Computed values

## Ta₄FeRh, slab model of the (101) surface, roughly 8 Å in thickness, outermost Fe sites occupied by Ru
LDA results
density of states within about 0.2 eV of the Fermi level: 1.152 states/eV per atom

## PdNi₃B₂ [Fmm2, orthorhombic], (110) surface, t_film = 3.7 Å
r2SCAN results
remark: doubtful: the cells may differ in a second way, such as a distortion that only some of them made, so their differences needn't come from the stated change
density of states within about 0.2 eV of the Fermi level: 0.660 states/eV per atom

## SrRhZn [Pnma, orthorhombic], (010) surface, t_film = 9.0 Å
HSE06 results
density of states within about 0.2 eV of the Fermi level: 0.311 states/eV per atom

## BaSr₂Pd₂ [Cmc2₁, orthorhombic], (100) surface, t_film = 8.9 Å
PBEsol results
density of states within about 0.2 eV of the Fermi level: 0.540 states/eV per atom

## TiVGe [P4/nmm, tetragonal], (100) surface, t_film = 10.6 Å
HSE06 results
density of states within about 0.2 eV of the Fermi level: 0.594 states/eV per atom

## AuAl₂, slab model of the (311) surface, ~13 Å thick
r2SCAN results
density of states within about 0.2 eV of the Fermi level: 0.419 states/eV per atom

## Zr₃SiN [Cmcm, orthorhombic], (100) surface, t_film = 6.9 Å
MGGAC results
density of states within about 0.2 eV of the Fermi level: 0.734 states/eV per atom

## Rh₆CoPt₂, slab model of the (100) surface, thickness ≈ 11 Å, indices referred to the ordered cell
HSE06 results
density of states within about 0.2 eV of the Fermi level: 0.591 states/eV per atom
spin polarisation near the Fermi level: -15.16 %
largest spin moment on one atom: 2.509 μB

## Sr₂PdAg, slab model of the (110) surface, ~13 Å thick
HSE06 results
remark: doubtful
density of states within about 0.2 eV of the Fermi level: 0.431 states/eV per atom

## CoPdNi₂ [R3m, rhombohedral], (11-20) surface, t_film = 5.1 Å
PBEsol results
density of states within about 0.2 eV of the Fermi level: 1.426 states/eV per atom
spin polarisation near the Fermi level: -75.14 %
largest spin moment on one atom: 1.978 μB

## AuAg [P-6m2, hexagonal], (11-20) surface, t_film = 5.7 Å
WC results
density of states within about 0.2 eV of the Fermi level: 0.360 states/eV per atom

## Pt₄Ag, slab model of the (101) surface, t_film ≈ 10 Å, surface ∥ parent {531}_cubic, outermost Pt → Ni
HSE06 results
density of states within about 0.2 eV of the Fermi level: 0.404 states/eV per atom
spin polarisation near the Fermi level: -8.03 %
largest spin moment on one atom: 1.417 μB

## Mg₂Pd₄AuBi [R-3m, rhombohedral], (11-20) surface, t_film = 4.5 Å
HSE06 results
density of states within about 0.2 eV of the Fermi level: 0.361 states/eV per atom

## YbIr, slab model of the (110) surface, roughly 12 Å in thickness, outermost Ir sites occupied by Pd
r2SCAN results
density of states within about 0.2 eV of the Fermi level: 5.208 states/eV per atom

## MoRuGe₄ [P2₁/m, monoclinic], (100) surface, t_film = 18.9 Å
PBEsol results
density of states within about 0.2 eV of the Fermi level: 0.420 states/eV per atom

## Co₅GeSi₄ [P4/m, tetragonal], (110) surface, t_film = 13.6 Å
PBEsol results
density of states within about 0.2 eV of the Fermi level: 0.426 states/eV per atom

## LaScPd₂Ga₂ [P-3m1, trigonal], (10-10) surface, t_film = 11.5 Å
r2SCAN+SOC results
remark: doubtful
density of states within about 0.2 eV of the Fermi level: 0.749 states/eV per atom

## Ca₂MgPt₂ [Immm, orthorhombic], (100) surface, t_film = 8.6 Å
HSEsol results
remark: doubtful
density of states within about 0.2 eV of the Fermi level: 0.354 states/eV per atom

## WAlO₄ [P2₁/c, monoclinic], (001) surface, t_film = 10.0 Å
r2SCAN results
density of states within about 0.2 eV of the Fermi level: 0.412 states/eV per atom

## Hf4NO [P21/c], (110) surface, 9.3 Å film
r2SCAN results
density of states within about 0.2 eV of the Fermi level: 0.650 states/eV per atom

## RuIr [P-3m1, trigonal], (10-10) surface, t_film = 4.7 Å
optB88-vdW results
density of states within about 0.2 eV of the Fermi level: 1.109 states/eV per atom

## Sc2Co3Ga [P63/mmc], (10-10) surface, 8.6 Å film
r2SCAN+rVV10 results
density of states within about 0.2 eV of the Fermi level: 0.622 states/eV per atom
spin polarisation near the Fermi level: -17.42 %
largest spin moment on one atom: 1.869 μB

## TlFeS2 [C2/m]
r2SCAN+rVV10 results
remark: not the ground state; doubtful
density of states within about 0.2 eV of the Fermi level: 0.623 states/eV per atom

## GeSi₃C₃Sn [Amm2, orthorhombic], (010) surface, t_film = 17.2 Å
r2SCAN results
remark: doubtful
density of states within about 0.2 eV of the Fermi level: 0.212 states/eV per atom